Simulation summary

YAsO3 (P21/m, No. 11) was studied in DFT-HSE06, where its computed lowest direct bandgap equals 3.88 eV and its computed band gap including spin-orbit coupling equals 3.73 eV.
YCo2Zn5 (Immm, No. 71) was studied in DFT-r2SCAN, where its Y 4d orbital occupancy per atom equals 2.6, its DOS-weighted average of E − E_F over occupied Y 4d states equals -1.98 eV, its Co 3d orbital occupancy per atom equals 8.0, its DOS-weighted average of E − E_F over occupied Co 3d states equals -2.07 eV, its Zn 3d orbital occupancy per atom equals 10 and its DOS-weighted average of E − E_F over occupied Zn 3d states equals -7.41 eV.
Within DFT-r2SCAN, YbPdAs (P-62m) is found to have a ΔE_f of -1.2 eV atom⁻¹.
Within r2SCAN+rVV10, LaPtSb (P63mc, No. 186) is found to have a Sb NQCC (absolute value) of 150 MHz and a highest ν_NQR(Sb) of 45.1 MHz.
Be2SnSiAs4 (I-4) was studied in DFT-r2SCAN, where its in-plane (ab) electron effective mass equals 0.27 mₑ and its electron effective mass along the c axis equals 0.66 mₑ.
Y6PtSe2S3 (C2/m, No. 12) was studied in DFT-r2SCAN, where its computed band gap E_g equals 0.0 eV.
Within DFT-HSE06, Ca2B2O5 (P21/c) is found to have a computed band gap E_g of 6.6 eV.
Ba2Zn6In (P-3m1, No. 164) was studied in DFT-r2SCAN, where its Zn NQCC (absolute value) equals 6.00 MHz, its highest ν_NQR(Zn) equals 1.80 MHz, its EFG tensor eigenvalue V_zz for In equals 7.23 ×10²¹ V/m², its (V_xx − V_yy)/V_zz at the In site equals 0.00, its In NQCC (absolute value) equals 135 MHz and its highest ν_NQR(In) equals 22.5 MHz.